Calculated properties

Q: What does DFT-HSE06 give for silver selenate [Fddd, no. 70]?
A: The calculated minimum direct energy gap is 2.54 eV, the crystal density is 5.55 g cm⁻³ and the ΔE vs. competing phases is -67 meV atom⁻¹.